SCAN run on HfCoNiSi2 (Cccm), +2.4% biaxial strain in the (001) plane finished: density of states within about 0.2 eV of the Fermi level = 0.567 states/eV per atom
SCAN+rVV10 run on Mo (P6/mmm) finished: density of states within about 0.2 eV of the Fermi level = 1.268 states/eV per atom, mean Fermi velocity = 4.263 10⁵ m/s
LDA run on rhombohedral TiV₃C₃ (R3m) finished: density of states within about 0.2 eV of the Fermi level = 0.720 states/eV per atom
HISS run on orthorhombic AuZnGa₂ (Cmcm) finished: density of states within about 0.2 eV of the Fermi level = 0.228 states/eV per atom